DFT results

crystal; symmetry; case; functional; remark; result
Ga₂CuLiSe₂S₂; C2; (010) plane strained biaxially by +2.4%, remaining dimensions unchanged; GLLB-SC; -; computed minimum direct energy gap 2.484 eV
ordered Sn₀.₅Ge₂.₅C; R3m; (0001) plane strained biaxially by +1.5%, remaining dimensions unchanged; hybrid DFT (HSE06); -; "density of states N(E) averaged over approximately EF ± 0.2 eV 0.065 states/eV per atom; ΔE vs. the undeformed cell 5.291 meV/atom; average in-plane stress (tensile positive) 2.825 GPa"
ScGaCu₂Te₄; I-4; -; WC; -; CBM effective mass 0.58 m_0
Ag4ZrTe3S; Cm; -; mTASK; -; computed bandgap 2.3 eV
TlBaSCl; R3m; -; sX-LDA; -; computed bandgap 2.9 eV
stannite copper cadmium tin selenide; I-42m; uniaxial strain ∥ [001]: +4.5%, transverse dimensions constant; r²SCAN+D3(BJ)+SOC; -; "ΔE vs. the undeformed cell 11.58 meV/atom; applied uniaxial stress (σ > 0 for tension) 3.345 GPa"
MnCo2Pb; Fm-3m; -; revTPSS; -; "density of states N(E) averaged over approximately EF ± 0.2 eV 0.432 states/eV per atom; average electron speed at the Fermi level 4.863 10⁵ m/s; spin polarisation in the vicinity of the Fermi level 39.52 %; maximum site-projected spin moment 3.299 Bohr magnetons"
ordered Zr₀.₅Ti₀.₅As; P-3m1; -; hybrid DFT (HSE06); -; formation energy -1.0 eV/atom
RuPd5; P-62m; -1.5% uniaxial strain along [11-20]; MACE-MPA-0 (machine-learned potential); without LO-TO splitting; top zone-centre optical mode 177 cm-1
Al₂SiTe; I-42d; sheared by +0.75% between the [001] and [100] axes; DFT-PBEsol; -; lowest zone-centre optic mode frequency (negative when imaginary) 69.33 cm-1
Al₄SrBaS₄Se₄; C222; at a pressure of 2 GPa; PET-OMat-S (machine-learned potential); -; volume per atom 26 Å³/atom
InRu₂Ti; Fm-3m; -; rev-vdW-DF2; -; "density of states N(E) averaged over approximately EF ± 0.2 eV 1.054 states/eV per atom; average electron speed at the Fermi level 2.729 10⁵ m/s"
ZnBeS₂; R3m; -1.6% biaxial strain parallel to (0001); r²SCAN-L; -; computed minimum direct energy gap 3.526 eV
Mg2ZnCdSe4; Cm; +2% biaxial strain in the (010) plane; DFT (r2SCAN); -; "ΔE vs. the undeformed cell 5.867 meV/atom; average in-plane stress (tensile positive) 1.802 GPa"
Ag2TeF6; R-3; -; r²SCAN+D3(BJ); -; formation energy -1.6 eV/atom
NiSn; Cmcm; -; PBEsol+DMFT; -; "largest long-lived d-shell local moment in the paramagnetic state 0.044 Bohr magnetons; maximum short-time (τ = 0) d-shell moment 0.957 Bohr magnetons; quasiparticle mass enhancement 1.223"
TaMg₅O₆; C2/m; -; r²SCAN+rVV10; doubtful: a missing or small moment may come from starting with too little spin, or none; density of states N(E) averaged over approximately EF ± 0.4 eV 0.408 states/eV per atom
Sn₂Au₂Ba; I4/mmm; fixed BaAu₂Ga₂ cell; DFT-PBEsol; without LO-TO splitting; top zone-centre optical mode 191 cm-1
SnGe₃SeTe₃; Pm; -; rVV10; -; lowest zone-centre optic mode frequency (negative when imaginary) 17.26 cm-1
HgMg₂Ge; Fm-3m; -; DFT-PBEsol; -; "vL (polycrystal) 3.953 km/s; S-wave velocity of the polycrystalline material 2.242 km/s; Debye characteristic temperature from elastic data 274.9 K"
Ba₄Te₃O; Pm-3m; -; SCAN; doubtful: it includes the strain energy of another functional's geometry; formation energy -1.9 eV/atom
LaHO2; P21/m; -; DFT (r2SCAN); -; volume per atom 13 Å³/atom
SnRh₆Sb; Fm-3m; -; PET-OMat-S (machine-learned potential); without LO-TO splitting; top zone-centre optical mode 220 cm-1
full-Heusler GaRu₂V; -; -; hybrid DFT (HSE06); without LO-TO splitting; top zone-centre optical mode 265 cm-1